Simulation summary

Formula  Symmetry  Theory  Paramagnetic Curie temperature θp [K]
LaMnO₄  I4₁/amd  r2SCAN+U  -18